Simulation summary

Q: What does HSE06 hybrid DFT give for P-4m2 AlInAs2(112) [zincblende (110)] on P-4m2 InGaAs2(112) [zincblende (110)], fit 2 (remark: not checked against measurements)?
A: The valence offset (film less substrate) is -0.24 eV and the conduction offset (film less substrate) is 0.59 eV.

Task: estimate the r²SCAN+rVV10 with HSE06 band edges result for the cubic GaN(110)/orthorhombic NdGaO3(001) interface (remark: 4f levels left out).
Answer: valence offset (film less substrate) 1.75 eV and conduction offset (film less substrate) -0.92 eV

Q: What does r²SCAN+rVV10 with HSE06 band edges give for P63mc GaN(10-10) on Pmn21 Cu2HgSiSe4(110)?
A: The valence offset (film less substrate) is -0.95 eV and the conduction offset (film less substrate) is 1.21 eV.

Task: estimate the r²SCAN+rVV10 with HSE06 band edges result for the hexagonal MoS2(0001)/trigonal SrSb2O6(11-20) interface.
Answer: valence offset (film less substrate) 3.05 eV and conduction offset (film less substrate) -0.36 eV

Task: estimate the r²SCAN+rVV10 with HSE06 band edges result for the rhombohedral Sr3P2O8(0001)/orthorhombic Al4CO4(110) interface.
Answer: valence offset (film less substrate) -2.69 eV and conduction offset (film less substrate) -0.37 eV

Q: What does r²SCAN+rVV10 with HSE06 band edges give for the rhombohedral BaGeF6(01-12)/cubic ScF3(110) interface?
A: The valence offset (film less substrate) is 0.34 eV and the conduction offset (film less substrate) is 0.10 eV.

Task: estimate the r²SCAN+rVV10 with HSE06 band edges result for P3121 AlPO4(10-10) on Pbcm TlF(100).
Answer: valence offset (film less substrate) -6.60 eV and conduction offset (film less substrate) -2.25 eV

Q: What does r²SCAN+rVV10 with HSE06 band edges give for P63cm GdInO3(10-10) on P212121 KAs(001) (remark: 4f levels left out)?
A: The valence offset (film less substrate) is -2.42 eV and the conduction offset (film less substrate) is -0.23 eV.